Within DFT (r2SCAN), an O atom (bonded to 3 Ga; 3.38 Å from the defect) at interstitial H (charge +1; as a hydroxyl; nearest metals Ga at 2.3 Å, Ga at 2.3 Å, Ga at 2.8 Å, Ga at 2.8 Å and Ga at 3.2 Å) in amorphous Ga2O3 (remark: such values missed their lab check; a learned potential made the glass) is found to have a ¹⁷O quadrupolar coupling constant C_Q of 5.96 MHz and a quadrupolar asymmetry of 0.17.
An O atom (of a hydroxyl; neighbours Ga at 1.88 Å (which has 4 O), Zn at 2.09 Å (5 O), Zn at 2.25 Å (5 O); H at 0.974 Å; 0.97 Å from the defect) at interstitial H (charge +1; as a hydroxyl; nearest metals Ga at 2.4 Å, Zn at 2.5 Å, Zn at 2.7 Å, Zn at 2.8 Å and Ga at 3.0 Å) in InGaZnO$_4$ in the amorphous state was studied in HSE06 on r2SCAN geometries (remark: such values missed their lab check; a learned potential made the glass), where its ¹⁷O quadrupolar coupling constant C_Q equals -6.10 MHz and its quadrupolar asymmetry equals 0.89.
Within DFT (r2SCAN), an O atom (bonded to 2 In and 2 Zn; 2.70 Å from the defect) at an O vacancy holding two H (charge 0; as two H on metals; the missing O was bonded to 2 In and 2 Zn; nearest metals Zn at 1.9 Å, In at 2.1 Å, In at 2.2 Å, Zn at 3.0 Å and Zn at 3.3 Å) in In-Zn-O in the amorphous phase (In:Zn at. ratio 1:2) (remark: such values missed their lab check; a learned potential made the glass) is found to have a ¹⁷O quadrupolar coupling constant C_Q of 2.48 MHz and a quadrupolar asymmetry of 0.32.
Within LAK on r2SCAN geometries, an O atom (bonded to 1 Ga and 2 Zn; 3.77 Å from the defect) at interstitial H (charge +1; as a hydroxyl; nearest metals Ga at 2.5 Å, Zn at 2.5 Å, Zn at 2.6 Å, Zn at 2.7 Å and In at 2.8 Å) in In-Ga-Zn oxide (amorphous, 1:1:4 metal atomic ratio) (remark: such values missed their lab check; a learned potential made the glass) is found to have a ¹⁷O quadrupolar coupling constant C_Q of 4.15 MHz.
An O atom (bonded to 2 In and 2 Zn; 3.50 Å from the defect) at an O vacancy (charge +2; the missing O was bonded to 2 In and 2 Zn; nearest metals Zn at 2.3 Å, In at 2.4 Å, Zn at 2.5 Å, In at 2.6 Å and Zn at 3.0 Å) in In-Ga-Zn oxide (amorphous, 5:1:6 metal atomic ratio) was studied in DFT (r2SCAN) (remark: such values missed their lab check; a learned potential made the glass; the sign means little, as η is near 1), where its ¹⁷O quadrupolar coupling constant C_Q equals -2.82 MHz and its quadrupolar asymmetry equals 0.92.
Within HSE06 on r2SCAN geometries, an O atom (bonded to 1 In and 2 Ga; 2.41 Å from the defect) at interstitial H (charge +1; as a hydroxyl; nearest metals Ga at 2.5 Å, In at 2.7 Å, Ga at 2.8 Å, In at 3.1 Å and Ga at 3.2 Å) in In-Ga-Zn oxide (amorphous, 1:4:1 metal atomic ratio) (remark: such values missed their lab check; a learned potential made the glass) is found to have a ¹⁷O quadrupolar coupling constant C_Q of 3.96 MHz.
Within LAK on r2SCAN geometries, an O atom (bonded to 4 Zn; 2.77 Å from the defect) at interstitial H (charge +1; as a hydroxyl; nearest metals Ga at 2.3 Å, Zn at 2.3 Å, Ga at 2.4 Å, Ga at 2.6 Å and Zn at 2.8 Å) in Ga-Zn-O in the amorphous phase (Ga:Zn at. ratio 1:1) (remark: such values missed their lab check; a learned potential made the glass) is found to have a ¹⁷O quadrupolar coupling constant C_Q of -2.75 MHz.
An O atom (bonded to 2 In and 1 Ga at 1.87 to 2.11 Å) in amorphous In-Ga oxide (In:Ga = 1:1) (defect-free, quenched sample 4) was studied in HSE06 on r2SCAN geometries (remark: such values missed their lab check; a learned potential made the glass), where its ¹⁷O quadrupolar coupling constant C_Q equals 6.69 MHz.
Within DFT (r2SCAN), an O atom (bonded to 2 In, 1 Ga and 1 Zn; 2.72 Å from the defect) at an O vacancy holding one H (charge +1; as H on metal; the missing O was bonded to 3 In and 1 Zn; nearest metals In at 2.1 Å, In at 2.3 Å, Zn at 2.3 Å, In at 2.4 Å and Zn at 3.2 Å) in amorphous In-Ga-Zn oxide (In:Ga:Zn = 4:2:3) (remark: such values missed their lab check; a learned potential made the glass) is found to have a ¹⁷O quadrupolar coupling constant C_Q of 2.11 MHz and a quadrupolar asymmetry of 0.41.
Within DFT (r2SCAN), an O atom (bonded to 2 Ga and 1 Zn; 3.01 Å from the defect) at an O vacancy (charge 0; the missing O was bonded to 3 Ga; nearest metals Ga at 1.4 Å, Ga at 1.5 Å, Ga at 2.1 Å, Ga at 3.2 Å and Ga at 3.3 Å) in Ga-Zn-O in the amorphous phase (Ga:Zn at. ratio 5:1) (remark: such values missed their lab check; a learned potential made the glass) is found to have a ¹⁷O quadrupolar coupling constant C_Q of 5.40 MHz and a quadrupolar asymmetry of 0.28.
Within DFT (r2SCAN), an O atom (bonded to 1 Ga and 3 Zn; 2.99 Å from the defect) at an O vacancy holding two H (charge 0; as two H on metals; the missing O was bonded to 1 Ga and 3 Zn; nearest metals Ga at 1.9 Å, Zn at 2.0 Å, Zn at 2.0 Å, Zn at 2.3 Å and Ga at 3.4 Å) in In-Ga-Zn oxide (amorphous, 1:3:6 metal atomic ratio) (remark: such values missed their lab check; a learned potential made the glass) is found to have a ¹⁷O quadrupolar coupling constant C_Q of -2.81 MHz and a quadrupolar asymmetry of 0.16.
Within DFT (r2SCAN), an O atom (bonded to 1 Ga and 2 Zn at 1.80 to 2.02 Å) in amorphous In-Ga-Zn oxide (In:Ga:Zn = 1:3:2) (defect-free, quenched sample 1) (remark: such values missed their lab check; a learned potential made the glass) is found to have a ¹⁷O quadrupolar coupling constant C_Q of 4.57 MHz and a quadrupolar asymmetry of 0.74.
An O atom (bonded to 1 In and 2 Ga; 3.88 Å from the defect) at interstitial H (charge +1; as a hydroxyl; nearest metals Ga at 2.5 Å, Ga at 2.6 Å, In at 2.7 Å, Ga at 2.7 Å and In at 2.9 Å) in In-Ga-O in the amorphous phase (In:Ga at. ratio 1:2) was studied in HSE06 on r2SCAN geometries (remark: such values missed their lab check; a learned potential made the glass; includes a lasting rearrangement of the glass), where its ¹⁷O quadrupolar coupling constant C_Q equals 6.63 MHz.
An O atom (bonded to 1 In, 1 Ga and 1 Zn at 1.80 to 2.12 Å) in In-Ga-Zn oxide (amorphous, 2:1:1 metal atomic ratio) (defect-free quenched configuration #6) was studied in DFT (r2SCAN) (remark: such values missed their lab check; a learned potential made the glass), where its ¹⁷O quadrupolar coupling constant C_Q equals 5.22 MHz and its quadrupolar asymmetry equals 0.23.
Within LAK on r2SCAN geometries, an O atom (bonded to 4 In; 3.54 Å from the defect) at interstitial H (charge +1; as a hydroxyl; nearest metals In at 2.3 Å, In at 2.6 Å, In at 2.7 Å, In at 2.7 Å and Ga at 3.0 Å) in In-Ga-Zn oxide (amorphous, 2:2:1 metal atomic ratio) (remark: such values missed their lab check; a learned potential made the glass; includes a lasting rearrangement of the glass) is found to have a ¹⁷O quadrupolar coupling constant C_Q of 1.41 MHz.
Within LAK on r2SCAN geometries, an O atom (bonded to 4 In at 2.10 to 2.27 Å) in amorphous In-Ga-Zn oxide (In:Ga:Zn = 4:1:1) (defect-free, quenched sample 3) (remark: such values missed their lab check; a learned potential made the glass) is found to have a ¹⁷O quadrupolar coupling constant C_Q of 1.42 MHz.
Within LAK on r2SCAN geometries, an O atom (bonded to 4 Zn; 3.12 Å from the defect) at an O vacancy (charge +2; the missing O was bonded to 1 Ga and 3 Zn; nearest metals Ga at 2.1 Å, Zn at 2.2 Å, Zn at 2.4 Å, Zn at 3.1 Å and Zn at 3.1 Å) in amorphous Ga-Zn oxide (Ga:Zn = 1:2) (remark: such values missed their lab check; a learned potential made the glass) is found to have a ¹⁷O quadrupolar coupling constant C_Q of 3.12 MHz.
An O atom (bonded to 3 In and 1 Zn at 2.01 to 2.43 Å) in In-Ga-Zn oxide (amorphous, 10:1:1 metal atomic ratio) (defect-free quenched configuration #4) was studied in HSE06 on r2SCAN geometries (remark: such values missed their lab check; a learned potential made the glass), where its ¹⁷O quadrupolar coupling constant C_Q equals 2.14 MHz.
Within HSE06 on r2SCAN geometries, an O atom (bonded to 2 In, 1 Ga and 1 Zn; to 1 In, 1 Ga and 1 Zn without the defect; 3.12 Å from the defect) at an O vacancy (charge +2; the missing O was bonded to 2 In and 2 Zn; nearest metals Zn at 1.8 Å, In at 2.3 Å, Zn at 2.9 Å, In at 2.9 Å and Zn at 3.2 Å) in amorphous In-Ga-Zn oxide (In:Ga:Zn = 2:1:2) (remark: such values missed their lab check; a learned potential made the glass) is found to have a ¹⁷O quadrupolar coupling constant C_Q of 2.52 MHz.
Within DFT (r2SCAN), an O atom (bonded to 4 Zn; 3.12 Å from the defect) at an O vacancy (charge +2; the missing O was bonded to 2 Ga and 1 Zn; nearest metals Ga at 2.1 Å, Zn at 2.4 Å, Zn at 3.1 Å, Ga at 3.2 Å and Zn at 3.5 Å) in amorphous In-Ga-Zn oxide (In:Ga:Zn = 1:1:2) (remark: such values missed their lab check; a learned potential made the glass) is found to have a ¹⁷O quadrupolar coupling constant C_Q of -2.67 MHz and a quadrupolar asymmetry of 0.60.
Within DFT (r2SCAN), an O atom (bonded to 2 In and 2 Zn; 2.97 Å from the defect) at interstitial H (charge -1; as a hydroxyl; nearest metals Zn at 2.3 Å, Zn at 2.5 Å, In at 2.6 Å, In at 2.6 Å and In at 2.9 Å) in In-Ga-Zn oxide (amorphous, 3:1:2 metal atomic ratio) (remark: such values missed their lab check; a learned potential made the glass; it may ionize in a larger cell; metals trap two of the electrons, and in HSE06 such forms are almost never as stable as charge +1; the sign means little, as η is near 1) is found to have a ¹⁷O quadrupolar coupling constant C_Q of -2.45 MHz and a quadrupolar asymmetry of 0.97.
An O atom (bonded to 2 In and 2 Ga at 1.88 to 2.31 Å) in amorphous In-Ga oxide (In:Ga = 3:1) (defect-free, quenched sample 1) was studied in r2SCAN with semicore states (remark: such values missed their lab check; a learned potential made the glass), where its ¹⁷O quadrupolar coupling constant C_Q equals 2.60 MHz.
Within r2SCAN with semicore states, an O atom (bonded to 1 In and 2 Ga at 1.86 to 2.06 Å) in In-Ga-Zn oxide (amorphous, 1:2:1 metal atomic ratio) (defect-free quenched configuration #3) (remark: such values missed their lab check; a learned potential made the glass) is found to have a ¹⁷O quadrupolar coupling constant C_Q of 5.49 MHz.
An O atom (bonded to 1 In and 3 Zn; 3.73 Å from the defect) at interstitial H (charge +1; as a hydroxyl; nearest metals Zn at 2.3 Å, Zn at 2.4 Å, Zn at 2.4 Å, Zn at 2.5 Å and Zn at 2.9 Å) in In-Zn-O in the amorphous phase (In:Zn at. ratio 1:5) was studied in LAK on r2SCAN geometries (remark: such values missed their lab check; a learned potential made the glass; includes a lasting rearrangement of the glass), where its ¹⁷O quadrupolar coupling constant C_Q equals -2.09 MHz.